DFT results

[LAK on r2SCAN geometries] amorphous InGaZnO4 of low density (4.75 g/cm³), O atom (bonded to 2 In and 1 Ga at 1.80 to 2.13 Å), defect-free, quenched sample 1 (remark: such values missed their lab check; a learned potential made the glass): C_Q(¹⁷O) = 3.76 MHz
[DD-RSH-CAM] ZrO2 (zirconia) in P42/nmc, vanadium on the Zr site (remark: a charge may not be stable; this method missed its lab check on levels): E_ZPL (electron capture, initial charge 0) = 3.67 eV, Franck-Condon shift d_FC for capture of an electron by a center of charge 0 = 1.64 eV, average phonon energy ⟨ħω⟩ for electron trapping at a defect of charge 0 = 76 meV, Huang–Rhys factor S (lower bound, electron capture, q = 0) = 21.6, classical ΔE_b for nonradiative electron capture at charge 0 = 0.63 eV, emission maximum assuming radiative electron capture by a center of charge 0 = 2.03 eV
[r2SCAN meta-GGA] α-quartz SiO2 in P3221, C on O's site next to C on O's site, charge -1, C1 symmetry, local vibrational mode: the highest of 2, shared by the defect's C and C, in a phonon gap (remark: its lab check passed, but had no case like this): harmonic frequency = 1026 1/cm, ω_harm (both defect ¹²C → ¹³C) = 1004 1/cm
[r2SCAN + Boltzmann transport with a constant mean free path] TaFeP in Pnma, after r2SCAN structural relaxation, unit cell with b < a < c (remark: this method missed its lab check; the bands' parts of the mean Hall coefficient nearly cancel, so unequal scattering could change even its sign): ordinary Hall effect (OHE) coefficient in a weak a-axis magnetic field at 295 K (negative for electrons) = -5.23 ×10⁻¹⁰ m³/C, ordinary low-field Hall coefficient R_H for B ∥ b at 295 K (negative for electrons) = 3.85 ×10⁻¹⁰ m³/C, low-field ordinary R_H (295 K, H ∥ c) = -8.20 ×10⁻¹⁰ m³/C, orientationally averaged weak-field ordinary Hall coefficient at 295 K = -3.19 ×10⁻¹⁰ m³/C
[RPBE//r2SCAN+rVV10] surface-fluorinated α-Al2O3(0001), 15.3 F nm⁻², reaction AlBr* + F* + SiBr4(g) → AlBr2* + SiFBr3(g) at a top Al atom (originally bonded to 3 O and 3 F), surface area of 1.37 nm² per cell (remark: not checked against measurements; a state may be metastable): ΔE of ligand uptake = 1.55 eV
[r2SCAN+rVV10] a-HfO2 slab with 6.7 surface OH per nm², reaction [C5H7O2]* + HfCp(NMe2)3 → NMe2* + [C5H7O2]Hf(C5H5)(NMe2)2* (HfCp(NMe2)3 = (cyclopentadienyl)tris(dimethylamido)hafnium) at a full inhibitor layer of acetylacetone (enol) (bound by Hacac + OH* → C5H7O2* + H2O; 3.3 per nm²), A = 1.19 nm² per cell (remark: not checked against measurements; a higher saddle may lie on the way; from a constrained structure, not a true saddle; one patch of a glass that a learned potential made): TS energy relative to separated reactants = 1.45 eV, E_TS − E_IS, with the adsorbed state as initial state (IS) = 2.18 eV
[transition-state theory on HSE06-D3(BJ)//r2SCAN+rVV10] a-Si3N4 with an areal density of 4.3 per nm² for NH2 and 4.3 per nm² for NH, reaction [C6H4N3]* + Ru(EtCp)2 → EtCp* + [C6H4N3]Ru(EtCp) (Ru(EtCp)2 = bis(ethylcyclopentadienyl)ruthenium) at a full inhibitor layer of benzotriazole (bound by benzotriazole + NH2* → C6H4N3* + NH3; 3.4 per nm²), 1.16 nm² supercell, gas pressure 10 Pa (remark: not checked against measurements; from a constrained structure, not a true saddle; its edge-sharing tetrahedra may be unusually reactive; one patch of a glass that a learned potential made; the slab has a lower form; with estimated vibrations): log10 of the forward rate constant from the adsorbed state (s⁻¹) at 250 °C = -76.2
[r2SCAN-D4/SMD//B3LYP-D4] aqueous cleavage of the Si-O bond of SiF3-OSi(CH3)3 (a cluster model of a silylated oxide or low-k film) by H3PO4, plus 3 explicit H2O, etchant conc. 1 M, proceeding associatively (remark: this method missed its lab check): overall free-energy barrier ΔG‡ (25 °C, largest climb from the reactants or any earlier minimum) = 49.7 kJ/mol, lg(k/s⁻¹) per bond from Eyring theory at 25 °C and c(etchant) = 1 mol/L = 4.1
[rev-vdW-DF2] *SiHF → *SiH + *F over Mo(111) (remark: this method missed its lab check): barrier height from the adsorbed reactant to the transition state = 0.20 eV
[PBE0-D3(BJ)] gas-phase reaction Sc(vinyl)Cl2 → ScCl2 + vinyl (remark: not checked against measurements): bond dissociation enthalpy, ΔH_298 = 329.2 kJ/mol, reaction entropy at a temperature of 298 K and a pressure of 1 bar = 162 J/(mol K)
[ωB97M-V//ωB97X-D3(BJ)] the gas-phase dissociative ionization e⁻ + Hdmpd → CH3C(CH)CH3 + CH3CCH2⁺ + 2 e⁻, parent molecule: 2,4-dimethyl-1,3-pentadiene: thermochemical threshold E_th(0 K) = 12.06 eV
[r2SCAN meta-GGA] Hf0.5Zr0.5O2, tetragonal, S.G. P42/nmc, 6.25% of cation sites occupied by Ce, lattice-matched to the polar phase's (111) plane under 0% biaxial strain, own minimum-energy orientation, cation disorder from a single Hf15Zr15Ce2O64 SQS (remark: the same calculation in r2SCAN+rVV10 missed its lab check): total energy relative to the ferroelectric orthorhombic (Pca2_1) film = 46.1 meV per formula unit